Calculated properties

Formula, Case, Theory, Remark, Result
α-cristobalite SiO2(101) with 4.9 NH2 per nm², "C atom (in C9H24HfN3; bonded to 3 H and C; one of 3 alike) of the adsorbed product of the step N-H* + Hf(NEtMe)4 → N-Hf(NEtMe)3* + HNEtMe, coverage 0.61 per nm²", PBEsol ΔSCF on r²SCAN+rVV10 geometries, "its lab check passed, but had no case like this; one of several forms of this termination; the surface is metastable, as it has a lower form; the product may have lower forms", "C 1s binding energy (referenced to the vacuum level of the adsorbate-free surface, calibrated to one measured line) 288.97 eV"
amorphous In-Ga-Zn oxide (In:Ga:Zn = 1:4:1), "O atom (bonded to 2 In, 1 Ga and 1 Zn; 3.62 Å from the defect) at an O vacancy (charge 0; the missing O was bonded to 3 Ga; nearest metals Ga at 1.5 Å, Ga at 1.7 Å, Ga at 2.3 Å, Ga at 3.1 Å and Zn at 3.1 Å)", HSE06 on r²SCAN geometries, such values missed their lab check; a learned potential made the glass, electric quadrupole coupling constant C_Q of the O-17 nucleus -3.30 MHz
a free-standing (111) film of 2 cation layers cut from polar orthorhombic (Pca21) HfO2, "polar axis c, with 4 H2O taken up on each face and 1 × (H⁺ taken off on the positive face and H⁺ added on the negative face) per 45 Å² cell", one-shot HSE06 on r²SCAN+rVV10 orbitals and geometries, this method missed its lab check; some molecules are loosely bound and turn easily; sensitive to the arrangement of H; the k-mesh can miss a band edge, bulk-based ionization potential (IP) of the positive polar face 6.88 eV; ionisation potential from the bulk valence band maximum at the negatively polarised face 5.86 eV
a single Ru adatom on W(110) with Ta in a quarter of its top layer, -, transition-state theory on RPBE with r²SCAN+rVV10's prefactor, not checked against measurements; the added element's arrangement is assumed, k_hop per path along the easiest direction (T = 25 °C) 2.3e-07 s⁻¹; k_hop per path along the easiest direction (T = 100 °C) 0.0015 s⁻¹; k_hop per path along the easiest direction (T = 250 °C) 33 s⁻¹; k_hop per path along the easiest direction (T = 400 °C) 8400 s⁻¹
GaN (0001) face bearing H₂O on one in four first-layer Ga atoms and OH on all the others, "etch step *Ga + *OH + HF(g) + H2O(g) → *Ga-F + H2O(g) + H2O(g) (HF turning OH into H2O, with H2O as the proton's relay), 1.05 nm² cell", transition-state theory on RPBE//r²SCAN+rVV10, "not checked against measurements; a barrierless path may exist; a lower path may exist; other bonds change too; the polar slab has an unscreened field; the products lie above the transition state; the surface is metastable, as it has a lower form", log10 of the first-order rate constant in s⁻¹ for reaction of the adsorbed reactant at 25 °C 4.5; log10 of the first-order rate constant in s⁻¹ for reaction of the adsorbed reactant at 250 °C 8.2; log10 of the first-order rate constant in s⁻¹ for reaction of the adsorbed reactant at 600 °C 10.2
vapor-phase elimination of atomic Cl from GaCl₂(PH₃) to give GaCl(PH₃), -, B2GP-PLYP-D3(BJ)//ωB97X-D3(BJ), not checked against measurements, bond dissociation energy at 0 K 2.33 eV
the gas-phase dissociation AgCl(N2) → Ag(N2) + Cl, -, B2GP-PLYP-D3(BJ)//ωB97X-D3(BJ), "not checked against measurements; a ligand is only loosely held, with no true bond", bond dissociation energy at 0 K 3.64 eV
aluminum substituted for nickel at the (101) twin boundary in MnP-structured NiSi, one solute atom per 1.01 nm², DFT (r2SCAN), not checked against measurements; the solute relaxes over 1 Å off that site, "ΔE_seg for the lowest-energy segregation site, bulk NiSi substitutional reference (negative = attractive) -1.74 eV"
gas-phase reaction Ag(allyl) → Ag + allyl, -, a collision-limit estimate on r²SCAN-D4//PBE0-D3(BJ), not checked against measurements, log₁₀ of the upper-bound high-pressure-limit rate coefficient in s⁻¹ at 200 °C 2.8; log₁₀ of the upper-bound high-pressure-limit rate coefficient in s⁻¹ at 300 °C 5.0; log₁₀ of the upper-bound high-pressure-limit rate coefficient in s⁻¹ at 400 °C 6.6
reaction Si(O)H(g) + e⁻ → SiH⁻(g) + O(g), -, B2GP-PLYP-D3(BJ)//ωB97X-D3(BJ), not checked against measurements, "Eth (thermochemical, 0 K) 4.87 eV"
HCl* on Si-terminated Mo₅Si₃(110), -, rev-vdW-DF2, this method missed its lab check, Ead (negative = bound) -0.24 eV
Si dangling bond (backed by three C) with added H near the interface of nitrided SiO2 on the polar faces of 4H-SiC, "0.7 Å into the 4H-SiC from interface 1, the Si face, (0001), of 4H-SiC against nitrided SiO2", hybrid DFT (HSE06), one site in one model; a lower structure may be missing; this method missed its lab check, "Eb(H) at constant q = 0 (vs. free H atom, Eb > 0 means bound) 3.85 eV; BE vs. free H atom (EF at 4H-SiC VB edge, positive = bound) 2.32 eV; energy cost of removing the bound H as a free atom with EF at mid-gap of 4H-SiC 3.85 eV; Eb vs. free H atom (EF = Ec of 4H-SiC, > 0 if bound) 3.55 eV"